| Formula | Space group | Functional | Result |
|---|---|---|---|
| spiroffite (Mn2Te3O8) | - | HSE06, on the structure from r²SCAN+U, of the electrons alone, at long wavelengths | birefringence 0.210; refractive index 1.936 |
| tetragonal In8Se | I4/mmm | r2SCAN meta-GGA | width of the hyperbolic range of photon energy 0.00 eV; chroma C* 3; lightness L* 92.3; redness a* -1; yellowness b* 3; least plasma energy over polarisations 5.52 eV |
| orthorhombic Sc4Sb3S | Cmmm | r²SCAN+rVV10 | energy of formation -1.33 eV per atom |
| BaLaCuSe3 | Pnma | r2SCAN meta-GGA | volume 28.1 Å³ per atom |